Computed values

monoclinic intermetallic Ba2IrZn2 (space group C2/m) by r²SCAN => reflectance at 450 nm 49 %, reflectance at 550 nm 50 %, reflectance at 633 nm 47 %, reflectance at 650 nm 47 %
Sr5Zn6 (space group Cmmm) by r²SCAN => reflectance at 450 nm 54 %, reflectance at 550 nm 65 %, reflectance at 633 nm 69 %, reflectance at 650 nm 70 %
tetragonal Sc4BBi2 (space group I4/mmm) by r²SCAN => reflectance at 450 nm 42 %, reflectance at 550 nm 39 %, reflectance at 633 nm 42 %, reflectance at 650 nm 43 %
cubic intermetallic ScTaCoRu (space group F-43m) by r²SCAN => reflectance at 450 nm 52 %, reflectance at 550 nm 51 %, reflectance at 633 nm 50 %, reflectance at 650 nm 50 %
tetragonal calcium rhodium palladium antimonide Ca2Rh3PdSb4 (space group P-4m2) by r²SCAN => reflectance at 450 nm 33 %, reflectance at 550 nm 46 %, reflectance at 633 nm 51 %, reflectance at 650 nm 54 %
rhombohedral magnesium platinum antimonide Mg4Pt5Sb4 (space group R3m) by r²SCAN => reflectance at 450 nm 41 %, reflectance at 550 nm 38 %, reflectance at 633 nm 46 %, reflectance at 650 nm 46 %
tetragonal intermetallic TaIrAl2 (space group P4/mmm) by r²SCAN => reflectance at 450 nm 54 %, reflectance at 550 nm 54 %, reflectance at 633 nm 56 %, reflectance at 650 nm 55 %
orthorhombic intermetallic SrPdSn6 (space group Amm2) by r²SCAN => reflectance at 450 nm 68 %, reflectance at 550 nm 71 %, reflectance at 633 nm 71 %, reflectance at 650 nm 71 %
trigonal tungsten nickel phosphide WNiP8 (space group P-31c) by r²SCAN => reflectance at 450 nm 47 %, reflectance at 550 nm 51 %, reflectance at 633 nm 52 %, reflectance at 650 nm 53 %
orthorhombic Y4IrSe2S (space group Imma) by r²SCAN => reflectance at 450 nm 35 %, reflectance at 550 nm 27 %, reflectance at 633 nm 19 %, reflectance at 650 nm 17 %
orthorhombic intermetallic Zn5Ga3 (space group Cmmm) by r²SCAN => reflectance at 450 nm 88 %, reflectance at 550 nm 85 %, reflectance at 633 nm 82 %, reflectance at 650 nm 82 %
tetragonal intermetallic La2RuAu (space group P4/mmm) by r²SCAN => reflectance at 450 nm 53 %, reflectance at 550 nm 55 %, reflectance at 633 nm 53 %, reflectance at 650 nm 53 %
tetragonal intermetallic Ti2FeAu (space group P4/mmm) by r²SCAN => reflectance at 450 nm 48 %, reflectance at 550 nm 49 %, reflectance at 633 nm 49 %, reflectance at 650 nm 50 %
monoclinic intermetallic Mg2CuGa2 (space group C2/m) by r²SCAN => reflectance at 450 nm 70 %, reflectance at 550 nm 59 %, reflectance at 633 nm 60 %, reflectance at 650 nm 61 %
monoclinic intermetallic Zr4ZnIn (space group C2/m) by r²SCAN => reflectance at 450 nm 55 %, reflectance at 550 nm 49 %, reflectance at 633 nm 52 %, reflectance at 650 nm 52 %
GaCr4S8 (space group F-43m) by r²SCAN => reflectance at 450 nm 32 %, reflectance at 550 nm 32 %, reflectance at 633 nm 30 %, reflectance at 650 nm 30 %
Pt15CuZn4 (space group P4/mmm) by r²SCAN => reflectance at 450 nm 61 %, reflectance at 550 nm 66 %, reflectance at 633 nm 67 %, reflectance at 650 nm 68 %
La2Cu15Al2 (space group R-3m) by r²SCAN => reflectance at 450 nm 55 %, reflectance at 550 nm 61 %, reflectance at 633 nm 68 %, reflectance at 650 nm 70 %
tetragonal intermetallic HfTiZn (space group I4mm) by r²SCAN => reflectance at 450 nm 54 %, reflectance at 550 nm 57 %, reflectance at 633 nm 56 %, reflectance at 650 nm 54 %
hexagonal intermetallic Mg3RuPd2In3 (space group P-62m) by r²SCAN => reflectance at 450 nm 58 %, reflectance at 550 nm 57 %, reflectance at 633 nm 61 %, reflectance at 650 nm 63 %
Ca2NiO3Br (space group P4/nmm) by r2SCAN+U+rVV10 => reflectance at 450 nm 15 %, reflectance at 550 nm 11 %, reflectance at 633 nm 10 %, reflectance at 650 nm 10 %
BaAu10In (space group Pmmm) by r²SCAN => reflectance at 450 nm 48 %, reflectance at 550 nm 57 %, reflectance at 633 nm 62 %, reflectance at 650 nm 62 %
TiVGaC (space group P-6m2) by r²SCAN => reflectance at 450 nm 48 %, reflectance at 550 nm 50 %, reflectance at 633 nm 50 %, reflectance at 650 nm 50 %
hexagonal scandium rhodium zinc germanide Sc3RhZn3Ge2 (space group P-62m) by r²SCAN => reflectance at 450 nm 52 %, reflectance at 550 nm 41 %, reflectance at 633 nm 49 %, reflectance at 650 nm 50 %